Computed values

lanthanum lutetium copper oxide La₁₅LuCu₁₆O₄₈ (space group R3)
functional: r2SCAN+U
highest magnetic moment on any atom: 0.80 Bohr magnetons
volume magnetization μ_0M: 0.00 T

Mg₂NCl (space group R3̄m)
functional: r2SCAN+U, scaled to measurement
r2SCAN+U-derived photon energy of Mn(II) emission: 1.94 eV

Ca₂Ge₇O₁₆ (space group P4̄b2), O interstitial
functional: r2SCAN, against HSE06's band edges
donor ionisation energy (E_C − E_D): 3.37 eV
acceptor CTL w.r.t. VBM: 2.90 eV
deepest defect level measured from the nearest band edge: 2.16 eV

MgAg₂GeTe₄ (space group I4̄), carriers: holes
functional: HSE
smallest principal hole effective mass (HSE06): 0.36 m0
maximum effective mass of holes over all directions with the HSE06 hybrid functional: 0.62 m0
assured DOS mass m_d* for holes from HSE06: 0.50 m0
N_v*K* for holes (HSE06): 1.0
assured HSE06 complexity factor for holes: 1.0
min[E_VB1(k) − E_VB2(k)] for the top two valence bands near the VBM (HSE06): 0.02 eV

aluminum iridium oxide Al₂IrO₆ (space group P321)
functional: r2SCAN+rVV10
volumetric mass density: 6.74 g/cc
atomization energy per atom: 5.72 eV atom⁻¹

lanthanum zinc oxide La₂ZnO₄ (space group Pnma), (210)-oriented surface
functional: r²SCAN
ionisation energy: 4.94 eV

Y6Pt2Al (space group Immm)
functional: r²SCAN
rigidity modulus: 29 GPa
Young's modulus: 76 GPa

ZnCu₂SiTe₂S₂ (space group C2), Sb at the Te position
functional: the study of a defect (r2SCAN, against HSE06's band edges)
defect formation enthalpy at mid-gap E_F under the growth conditions most favourable to the defect: 0.94 eV